| formula | symmetry | case | functional | remark | result |
|---|---|---|---|---|---|
| amorphous In-Zn oxide (In:Zn = 2:1) | - | O atom (neighbours In at 2.05 Å (which has 5 O), Zn at 2.05 Å (4 O), In at 2.08 Å (5 O); 2.72 Å from the defect) at an O vacancy with one H 3.7 Å away (charge -1; as H on metal; the missing O was bonded to 1 In and 2 Zn; the metals nearest to the vacant site are Zn at 1.7 Å, In at 1.8 Å, Zn at 1.8 Å, Zn at 3.0 Å and In at 3.4 Å) | r²SCAN | such values missed their lab check; a learned potential made the glass; it may ionize in a larger cell; metals trap two of the electrons, and in HSE06 such forms are almost never as stable as charge +1 | quadrupole coupling C_Q of ¹⁷O -4.66 MHz; field-gradient asymmetry η 0.40 |
| aqueous conversion of [TeO3]²⁻ (trigonal pyramidal, singlet) to [TeO2(OH)2]²⁻ (seesaw, singlet) | - | reaction balanced with liquid water | PBE0-D3(BJ)/SMD//B3LYP-D4 with no outer waters | not checked against measurements | standard Gibbs energy change at 25 °C 12.3 kJ/mol |
| SiBr₂CH₃* → CH₃* + SiBr₂* on the Si-terminated (101̄1) surface of hexagonal MoSi₂ | - | - | rev-vdW-DF2 | this method missed its lab check; only an estimate, as no saddle converged | activation barrier from the adsorbed reactant 0.60 eV |
| sinoite (disilicon dinitride oxide) | - | nitrogen-boron pair (N_O–B_Si), charge state -1, total spin 1/2, approximate point group C1 | PBEsol on HSE06 geometries | - | net spin on all the B atoms -0.01 electrons; net spin on all the N atoms 0.96 electrons; net spin on all the O atoms 0.02 electrons; net spin on all the Si atoms 0.03 electrons |
| ZnInGaO₄ (IGZO) | R3m | lanthanum atom occupying a gallium lattice site (La_Ga), ordered approximant, 1×10²⁶ neutral defects/m³ | HSE06 (partly with r2SCAN force constants) + T-matrix and Boltzmann transport | the same calculation in r2SCAN missed its lab check; the real, disordered material conducts heat much less well | mean phonon-defect scattering rate from the mass change alone (1.5 THz) 0.61 ns⁻¹ |
| zincite (zinc monoxide) | - | platinum atom occupying a zinc lattice site (Pt_Zn), charge -1, spin 1/2, about Cs symmetry, nucleus: O with 4 Zn at 1.94 to 1.99 Å, 3.18 Å from the atom with the most spin | HSE06 | - | isotropic ¹⁷O hyperfine coupling a -14.6 MHz; axial ¹⁷O hyperfine coupling b (A∥ = a + 2b) -1.93 MHz; quadrupole coupling eQVzz/h of ¹⁷O 0.61 MHz; field-gradient asymmetry η 0.35; net spin on the atom (in its Voronoi cell) 0.014 electrons; net s spin on the atom (in its PAW sphere) 0.002 electrons |
| wurtzite ZnO with In on 8.33% of the cation sites and compensating vacancies on 4.17% of the cation sites | - | stress-free, one quasi-random Zn42In4O48 cell | r2SCAN+rVV10 | - | volume per cation site 23.85 Å³; c/a ratio 1.579; mean internal parameter u 0.3928 |
| cubic yttrium sesquioxide | Ia3̄ | vacancy-hafnium pair (V_O–Hf_Y), charge 0, spin 1/2, on the Y site with 6 O at a mean 2.28 Å, about C1 symmetry, nucleus: O with 4 Y at 2.23 to 2.26 Å, 2.24 Å from the atom with the most spin | r2SCAN on HSE06 geometries | in a test radical the isotropic part was over 25% off the all-electron value | isotropic ¹⁷O hyperfine coupling a -9.50 MHz; axial ¹⁷O hyperfine coupling b (A∥ = a + 2b) -2.30 MHz |
| clean Rh(111) | - | recoil ejection of Rh from the surface, out-of-plane outward kick to the highest-lying Rh, surface bonds 9 Rh-Rh, 0.75 nm² cell, T 0 K | RPBE on r2SCAN geometries | the same calculation in r2SCAN missed its lab check on differences between elements' cohesive energies | frozen-atom removal energy (to take neutral Rh far away with every atom frozen) 6.13 eV |
| cubic zinc monosulfide | - | vacancy-vacancy pair (V_Zn–V_Zn), charge -2, atom: S with 3 Zn at 2.25 to 2.28 Å, 2.2 Å from the defect | HSE06 ΔSCF on r2SCAN geometries | such values missed their lab check, which had only other elements | core-level S 2p binding-energy shift (relative to the perfect crystal) -1.72 eV |
| heavily S-doped In₂O₃ (Ia-3) with 2.08% substitution on the O sublattice (9.5×10²⁰ cm⁻³) | - | non-SOC calculation, ordered array of neutral impurities, host at its undoped r2SCAN lattice constants | HSE06 on r2SCAN geometries | not checked against measurements | calculated mean energy of the impurity band in the gap (above the valence band edge) 0.33 eV; calculated bottom of the impurity band in the gap (above the valence band edge) 0.11 eV; calculated top of the impurity band in the gap (above the valence band edge) 0.54 eV; filling of the impurity band in the gap 100 %; share on S of the impurity band in the gap 25 %; share on S's neighbors of the impurity band in the gap 8 % |
| COOH on Br-precovered Mo(321) (6.3 Br/nm²) | - | simulation cell of 1.11 nm² in the surface plane | rev-vdW-DF2 | this method missed its lab check on clean surfaces | formation energy (against H2O(g), CH4(g) and H2(g)) 1.12 eV; change in adsorption energy from the clean surface (positive if weaker) 0.75 eV |
| zincblende gallium monoarsenide | F4̄3m | tin atom occupying an arsenic lattice site (Sn_As), spin state with total moment 1 μB for defect charge 0 and 0 μB for defect charge -1 | r²SCAN | depends on the cell's size; such values missed their lab check | emission width at 0 K (electron capture at charge 0) 0.11 eV |
| aqueous H₂O₂ oxidation, with HF participating, of the Si–Ge bond in a cluster mimicking SiGe (SiH₂(OH)-GeH₃) | - | 3 additional explicit water molecules, 1 M preassociated etchant, stepwise oxidation | PBE0-D3(BJ)/SMD//B3LYP-D4 | this method missed its lab check; the change with temperature is unreliable; ωB97M-V's barriers for Ge and SiGe are far above those from measured etch rates | log10 of the Eyring rate per bond in s⁻¹ (80 °C, 1 mol/L of preassociated etchant) -0.1 |
| pristine GaN(101̄0) | - | ordered monolayer of the carboxylic acid C12H24O3 (R-COOH → RCOO* + H*, R = 11-hydroxyundecyl, H* on a surface anion), 4.06 molecules/nm², 2 per cell | rev-vdW-DF2 | this kind of calculation missed its lab check | monolayer thickness (from the uncoated surface's top atom to the molecules', not counting H) 13.4 Å |
| hydroxylated α-cristobalite SiO₂(101) (single silanols, 4.9 OH/nm²) | - | band of the Hf-O stretch of OH bonded to Hf (mixed with the bend of OH bonded to Hf; the 2nd highest in wavenumber of 3 such; one mode per cell) at the reacting site before the step Hf-O-H* + InMe3 → Hf-O-InMe2* + CH4 (earlier: HfCl4 binds at O-H and loses Cl as HCl, then H2O replaces the grafted group's Cl with OH, releasing HCl (three times)), lateral cell size 1.6 nm² | r2SCAN+rVV10 | not checked against measurements; less sure, as it couples to atoms that were held | infrared intensity (per cell, field normal to the surface) 1.0 km/mol |
| pristine (0001) facet of β-phase Si₃N₄ | - | surface Si atom (bonded to 3 N, and to C of the adsorbate; 0.2 Å below the adsorbate-free surface's top heavy atom; one of 2 alike) beside reacted SiH3(NiPr2) (split into C6H14NSi (on N and Si), H (on Si) and 2 × H (on N)), θ = 0.67 nm⁻² | r2SCAN+rVV10 | the surface is metastable, as it has a lower form; other products may be lower | shortest bond length Si-N 1.74 Å; longest bond length Si-N 1.80 Å; bond length Si-C (to the adsorbate) 1.89 Å |
| fluorinated monoclinic HfO2(-111), with 18.3 F per nm² | - | reaction Hf* + 4 F* + 3 Htfac(g) → Hf vacancy + HfF(tfac)3(g) + 3 HF(g) (tfac = trifluoroacetylacetonate) at a top Hf atom (originally bonded to 6 F; already out on the surface, 6.3 Å from its lattice site), in a rebuilt form of the surface, 1.31 nm² cell | RPBE//r2SCAN+rVV10 | r2SCAN+rVV10 missed its lab check on which materials etch; the surface has many rebuilt forms, and lower ones may exist; the surface is metastable, as it has a lower form | overall reaction energy per atom removed 1.83 eV |
| pristine TiN(100) after an uptake of 5.6 H atoms nm⁻² | - | recoil ejection of TiH from the surface, collective kick of the TiH unit (shared ligands in) along the surface normal, outward, 4 Ti–N and 3 H–Ti bonds to the surface, Ti at −2.37 Å relative to the highest atom, 0.71 nm² cell, 0 K | RPBE on r2SCAN geometries | not checked against measurements | frozen-atom removal energy (to take neutral TiH far away with every atom frozen) 8.05 eV |
| solid Ti(C9H19O4Si2)2(OSiMe3)2 (C9H19O4Si2 has SMILES C[Si](C)(C)OC(=O)C=C([O-])O[Si](C)(C)C) | - | molecular crystal, space group C2/c, 2 formula units per primitive cell, hypothetical packing copied from the Zr analogue | r2SCAN-D4//rev-vdW-DF2 | the same calculation in rev-vdW-DF2 missed its lab check on differences between like compounds; melting and decomposition are ignored; this method overstates metal-organics' vapor pressures, on average over tenfold | log10 of the vapor pressure in Pa (25 °C) -0.6; log10 of the vapor pressure in Pa (75 °C) 2.3; log10 of the vapor pressure in Pa (125 °C) 4.5; log10 of the vapor pressure in Pa (175 °C) 6.2; sublimation temperature at a vapor pressure of 1 Torr 344 K |
| ferroelectric LiNbO3 | R3c | K on Nb's site | DD-RSH-CAM | - | distance from the K atom to its nearest neighbour, O (charge +4) 2.52 Å; displacement of the K atom from the lattice site (charge +4) 0.44 Å; distance from the K atom to its nearest neighbour, O (charge +2) 2.57 Å; displacement of the K atom from the lattice site (charge +2) 0.37 Å; distance from the K atom to its nearest neighbour, O (charge 0) 2.39 Å; displacement of the K atom from the lattice site (charge 0) 0.41 Å |
| a-In–Ga–Zn–O with cation ratio In:Ga:Zn = 1:1:4 | - | O atom (bonded to 1 In and 3 Zn; to 2 In and 2 Zn without the defect; 2.72 Å from the defect) at an O vacancy (charge +2; the missing O was bonded to 4 Zn; nearest metals Zn at 1.9 Å, Zn at 2.0 Å, Zn at 2.2 Å, Zn at 2.5 Å and Zn at 3.4 Å) | r²SCAN | not checked against measurements; a learned potential made the glass; includes a lasting rearrangement of the glass; without the cell's charged background, about 0.2 eV higher per unit of positive charge; with the core hole its sign may differ | initial-state O 1s binding-energy shift (relative to its element's mean in the defect-free film) 0.56 eV; initial-state O 1s binding-energy shift (relative to the same atom without the defect) 0.29 eV |
| a 4-atom Sn cluster on bare WC(0001), ending in W | - | lowest form found, unreacted with the surface | GGA-PBEsol | the same calculation in r2SCAN+rVV10 missed its lab check; a larger cell may hold a lower, longer shape; the program warned about an electronic state | binding energy per atom against free atoms (positive if bound) 4.76 eV |
| AlH₃* + CuCl* → AlH₃Cl* + Cu* on Al/Cu-terminated θ-CuAl₂(101) | - | - | r2SCAN+rVV10//rev-vdW-DF2 | this method puts whole depositions too far uphill | reaction energy (each species adsorbed separately) 0.02 eV |